Simulation summary

1. BiSb3Se3STe2, two-dimensional crystal: PET-OMat-S (machine-learned potential) E_mix (reference: BiSb3Se4Te2 and BiSb3S4Te2 sheets of the same type) 1.706 meV atom⁻¹
2. BiSb3Se2S2Te2, two-dimensional crystal: r2SCAN (remark: doubtful: it includes the strain energy of another functional's geometry) E_mix (reference: BiSb3Se4Te2 and BiSb3S4Te2 sheets of the same type) 7.347 meV atom⁻¹